Within PBEsol, Sc3FeO (scandium iron oxide) (Pm-3m, no. 221) (biaxially strained by -1.5% in the (111) plane) is found to have an atomic volume of 15.4 A^3/atom.